Simulation summary

Crystal; Space group; Case; Functional; Remark; Quadrupole coupling constant C_Q(²⁷Al) [MHz]; Spin-up minus spin-down electron count in the atom's Voronoi cell [electrons]
corundum (alumina); -; C substitutional on Al, charge +2, spin 1/2, about C1 symmetry, nucleus: Al with 6 O at 1.85 to 1.97 Å, 3.36 Å from the atom with the most spin; PBEsol on HSE06 geometries; -; 1.83; 0.000
wurtzite aluminum nitride; P63mc; N vacancy next to interstitial H, charge +1, spin 1/2, about C1 symmetry, nucleus: Al with 4 N at 1.88 to 1.90 Å, 3.02 Å from the atom with the most spin; DD-PBE0 on HSE06 geometries; this charge is never the stable one; -1.98; 0.006